Simulation summary

* Ag3TaSSe3 (R3m): HSE06 effective mass of electrons 0.54 m0
* AlGa$_{3}$P$_{4}$ (Cm, no. 8): LDA (remark: doubtful) effective mass of electrons 0.27 m0
* Ba$_{2}$PdS (Fd$\bar{3}$m, no. 227): r²SCAN effective mass of electrons 0.35 m0
* zirconium(IV) oxide (Pca2$_{1}$, no. 29), +1.5% biaxial strain in the (010) plane: PBEsol effective mass of electrons 1.23 m0
* W2Mo2SSe7 (P3m1), +1.5% biaxial strain in the (0001) plane, other dimensions held: GLLB-SC effective mass of electrons 0.63 m0
* Hf2SSe3 (P3m1): r²SCAN effective mass of electrons 0.51 m0
* GeMg$_{6}$O$_{8}$ (Fm$\bar{3}$m, no. 225): mTASK (remark: doubtful: the differences between the cells may be largely numerical noise or rounding) effective mass of electrons 0.44 m0
* N$_{6}$Ti$_{3}$W (Cmc2$_{1}$, no. 36): PBEsol effective mass of electrons 1.13 m0
* AgAlGa$_{4}$Se$_{8}$ (P$\bar{4}$2m, no. 111): PBEsol effective mass of electrons 0.12 m0
* KAuC2N2 (R-3m): HSE06 effective mass of electrons 0.75 m0
* InPRb (C2/m, no. 12): LDA (remark: doubtful) effective mass of electrons 0.20 m0
* Mg$_{5}$Se$_{3}$Te$_{3}$Zn (P3m1, no. 156), +1.5% biaxial strain in the (11-20) plane, other dimensions held: PBEsol effective mass of electrons 0.16 m0
* spinel zinc gallium oxide (Fd$\bar{3}$m, no. 227), +1% biaxial strain in the (001) plane: r²SCAN effective mass of electrons 0.26 m0
* HfMg$_{2}$N$_{4}$Zr (P2/m, no. 10), +2% biaxial strain in the (001) plane: r²SCAN (remark: doubtful) effective mass of electrons 0.39 m0
* Mo$_{2}$Se$_{3}$Te (P$\bar{6}$m2, no. 187): LDA effective mass of electrons 0.54 m0
* C$_{10}$H$_{12}$N$_{2}$O$_{8}$S$_{2}$ (P$\bar{1}$, no. 2), -2% biaxial strain in the (001) plane: r²SCAN+D3(BJ) (remark: doubtful) effective mass of electrons 3.94 m0
* CaGe$_{2}$O$_{8}$Pb$_{3}$ (C2, no. 5), +1% uniaxial strain along [010], other dimensions held: r²SCAN+SOC effective mass of electrons 1.25 m0
* C$_{10}$H$_{4}$Cl$_{5}$NO$_{2}$S (P$\bar{1}$, no. 2): r²SCAN+rVV10 (remark: doubtful) effective mass of electrons 5.72 m0
* Ba$_{2}$BrH$_{3}$ (P$\bar{3}$m1, no. 164): GLLB-SC effective mass of electrons 0.56 m0
* BaMg2P2O8 (P-3), -3% biaxial strain in the (0001) plane: TASK effective mass of electrons 0.55 m0
* Li$_{8}$O$_{16}$Se$_{3}$W (P2, no. 3): PBEsol effective mass of electrons 1.01 m0
* hexagonal strontium nickelate (P6$_{3}$/mmc, no. 194), +0.8% biaxial strain in the (11-20) plane: r²SCAN (remark: doubtful) effective mass of electrons 1.39 m0
* NaScSe$_{2}$ (P3m1, no. 156), on the lattice of CuScSe2: LDA (remark: doubtful) effective mass of electrons 0.97 m0
* MgPb$_{3}$SSe$_{2}$Te (C2/m, no. 12): PBEsol (remark: doubtful) effective mass of electrons 0.19 m0